Computed values

1. ordered Mg$_{0.75}$Zn$_{0.25}$Se (space group R-3m, no. 166): PBEsol lowest Γ-point phonon frequency excluding acoustic modes (imaginary reported as negative) 52.19 cm-1
2. TaHfSi$_{2}$ (space group R-3m, no. 166): MACE-MPA-0 (machine-learned potential) lowest Γ-point phonon frequency excluding acoustic modes (imaginary reported as negative) 98.40 cm-1
3. GaTa$_{2}$Sc$_{2}$As (space group F222, no. 22): PBE lowest Γ-point phonon frequency excluding acoustic modes (imaginary reported as negative) 86.57 cm-1
4. AlRu$_{2}$Ta (space group P4/mmm, no. 123): PBE lowest Γ-point phonon frequency excluding acoustic modes (imaginary reported as negative) 134.2 cm-1